{"compound": "wurtzite gallium nitride", "space_group": "#186", "system": "P–vacancy complex (P_N–V_N), ground-state configuration along the migration path", "method": "DD-r2SCAN", "remark": "a rival form or path lies close; not checked against measurements", "algebraically smallest eigenvalue of Pij, the elastic dipole tensor, in the +1 charge state with EF at the valence-band edge (positive if the crystal expands) [eV]": 13.1, "elastic dipole tensor, middle principal component, q = +1, EF at VBM, positive if the defect expands the lattice [eV]": 18.1, "largest principal value of the elastic dipole tensor in charge state +1 with the Fermi level at the VBM (positive for lattice expansion) [eV]": 19.1}